{"compound": "PtCuBi₂", "space_group": "#164", "method": "SOGGA", "volume [A^3/atom]": 21.5}
{"compound": "Hg₃ZnSe₂Te₂", "space_group": "#160", "system": "neutral Hg on the Se site (Hg_Se) (next to 1 Hg and 3 Zn), periodic cell with 32 atoms", "method": "r²SCAN", "average nearest-neighbor outward relaxation at the defect site [Å]": 0.215, "maximum change in position of a host atom [Å]": 0.488}